Computed values

the Sc2SiSe(001) surface (Cmcm) (film 3.7 angstroms in thickness) was studied in DFT (PBEsol), where its density of states N(E) averaged over approximately E_F ± 0.2 eV equals 1.154 states/eV per atom.
Sr(La) (16-fold site) in La2Pd5Zn2 (P4/mmm) (1 out of 8) was studied in HSE06 hybrid DFT, where its density of states N(E) averaged over approximately E_F ± 0.4 eV equals 0.350 states/eV per atom.
Cr2MnZnF8 (C2/m) was studied in HSE06 hybrid DFT (remark: not the ground state), where its highest spin moment of any atom equals 4.421 Bohr magnetons.
Si(B) (next to 4 N) in B5N4As (Imm2) (1 out of 25) was studied in HSE06 hybrid DFT (remark: doubtful: the cell isn't fully relaxed), where its density of states N(E) averaged over approximately E_F ± 0.4 eV equals 0.038 states/eV per atom.
CaSb (P63/mmc) was studied in PET-MAD-S 1.6 (machine-learned potential), where its ΔE_f equals -1.08 eV atom⁻¹.
N(C) (site 2 of 5) in TiSi3TaC5 (P3m1) (1 out of 20) was studied in PET-MAD-S 1.6 (machine-learned potential), where its substitution energy equals -1.01 eV.
Within HSE06 hybrid DFT, the (001) surface of WInO4 (P21/c) (8.0 Å film) (remark: doubtful: it includes the strain energy of another functional's geometry) is found to have a surface energy per unit area of 0.80 J/m2.
The (110) surface of K2NiO2 (I4/mmm) (5.5 Å film) was studied in DFT (PBEsol), where its theoretical bandgap equals 1.10 eV.
Within PBEsol+DMFT, K2NiF4-type SRO214 is found to have a maximum long-time d-shell magnetic moment in the paramagnetic phase of 0.836 Bohr magnetons and a maximum equal-time d-shell moment of 1.733 Bohr magnetons.
Mn2Pd3Ag4Au2 (C2/m) was studied in PBEsol+DMFT, where its theoretical bandgap equals 0.00 eV.
Neutral Mo(W) in ordered W0.5Mo0.5Ru3 (P-3m1) (48-atom supercell) was studied in r2SCAN meta-GGA, where its mean outward NN displacement Δr around the defect equals -0.001 Å and its largest atomic shift in the host crystal equals 0.003 Å.
Within DFT-LDA, Cl(Te) (next to 3 Pd) in HfPdTe4 (P-3m1) (1 out of 16) (remark: doubtful: it includes the strain energy of another functional's geometry) is found to have a substitution energy of -0.55 eV.
Neutral V(Ge) in Ag2In2GeSe6 (Cc) (44-atom host supercell, chemical potentials taken from the elemental phases) was studied in DFT-LDA (remark: doubtful: it includes the strain energy of another functional's geometry), where its formation energy E_f equals 2.49 eV.
Rb2NiSb2 (Cmcm) was studied in DFT (PBEsol), where its V/N equals 32.9 A^3/atom.
Fe(Co) in BaCo2P4 (I4/mmm) (1 out of 8) was studied in DFT (PBEsol), where its substitution energy equals 0.11 eV.
Neutral V(Al) (next to 8 Ru) in Ru4Al3B2 (P4/mmm) (36-atom supercell) was studied in r2SCAN meta-GGA, where its density of states N(E) averaged over approximately E_F ± 0.4 eV equals 0.397 states/eV per atom.
Sr5PbTe6 (P-31m) was studied in HSE06 hybrid DFT, where its electron effective mass m* equals 0.81 mₑ.
Within HSEsol, Pb(Al) (next to 3 N) in ordered Ga1.5Al1.5N2As (P3m1) (1 out of 9) is found to have a density of states N(E) averaged over approximately E_F ± 0.4 eV of 0.065 states/eV per atom.
Within DFT (PBEsol), Ni(Zn) in LaPdZnGe2 (I-4m2) (1 out of 5) is found to have a density of states N(E) averaged over approximately E_F ± 0.4 eV of 0.350 states/eV per atom.
Nb(V) (13-fold site) in divanadium phosphide (Pnma) (6.25% Nb doping) was studied in r2SCAN meta-GGA, where its density of states N(E) averaged over approximately E_F ± 0.4 eV equals 0.741 states/eV per atom.
ScAl3N4 (P-43m) was studied in DFT-LDA, where its G_VRH equals 83.63 GPa, its Hill Young's modulus E_H equals 218.4 GPa, its energy of mixing ΔE_mix (reference states: AlN and ScN, both in space group F-43m) equals 87.06 meV per atom, its Poisson's ratio (Hill) equals 0.306, its polycrystalline longitudinal sound velocity equals 9.361 km/s and its transverse elastic wave velocity in the polycrystal equals 4.952 km/s.
the MgCuInTe3(010) surface (Cm) (film 6.6 angstroms in thickness) was studied in DFT (PBEsol), where its surface energy per unit area equals 0.37 J/m2.
Within DFT (PBEsol), Zr(Ti) (site 5 of 5) in ordered Hf0.5Ti2.5CN2 (Pmm2) (1 out of 20) is found to have a substitution energy of 0.14 eV.
Within optB86b-vdW, ordered Hf0.5Zr0.5SeTe (P3m1) is found to have a density of states N(E) averaged over approximately E_F ± 0.4 eV of 0.257 states/eV per atom.